Simulation summary

PBE0@PBE gives Mg2HgZnS4 (space group No. 8) a calculated E_gap of 3.4 eV.